Simulation summary

Q: What does r2SCAN give for intermetallic CaMgPt$_2$Al [I$\bar{4}$m2]?
A: The EFG V$_{zz}$ (Ca) is 2.84 ×10²¹ V/m², the calcium electric field gradient (EFG) asymmetry parameter is 0.00, the size of the Ca NMR quadrupolar coupling C$_Q$ is 2.80 MHz, the highest NQR transition frequency for Ca is 0.601 MHz, the EFG V$_{zz}$ (Mg) is 0.58 ×10²¹ V/m² and the magnesium electric field gradient (EFG) asymmetry parameter is 0.00.